DFT results

According to HSE, a Ga vacancy near the interface of pseudomorphic In0.5Ga0.5As on InP(001) (8.1 Å into the In0.5Ga0.5As from interface 1, at a site bonded to 4 As) (remark: one site in one model; a metastable level; a broken-symmetry spin state; this method missed its lab check) has a vertical CTL from q = -1 to q = -2 with respect to the In$_{0.5}$Ga$_{0.5}$As VBM of 0.33 eV, a reorganisation energy released in charge state -2 after vertical charge transition from -1 of 0.12 eV, a vertical CTL from q = -2 to q = -1 with respect to the In$_{0.5}$Ga$_{0.5}$As VBM of 0.10 eV, a reorganisation energy released in charge state -1 after vertical charge transition from -2 of 0.11 eV and a configuration coordinate displacement ΔQ for the -1/-2 transition of 3.0 amu^½ Å.
At the HSE level, a single arsenic vacancy near the interface of fully strained In$_{0.5}$Al$_{0.5}$As on (001)-oriented In$_{0.5}$Ga$_{0.5}$As (3.7 angstroms inside the In$_{0.5}$Ga$_{0.5}$As from interface 1, at a site with 2 Ga and 2 In bonds) (remark: one site in one model; one charge is only metastable; this method missed its lab check; includes rebonding) shows a vertical CTL from q = +2 to q = +1 with respect to the In$_{0.5}$Ga$_{0.5}$As VBM of 0.12 eV, a reorganisation energy released in charge state +1 after vertical charge transition from +2 of 0.70 eV and a configuration coordinate displacement ΔQ for the +2/+1 transition of 8.1 amu^½ Å.